PET-OMat-S (machine-learned potential) predicts that Hf4Se3S (C2, no. 5) has a volume per atom of 18.9 Å3/atom.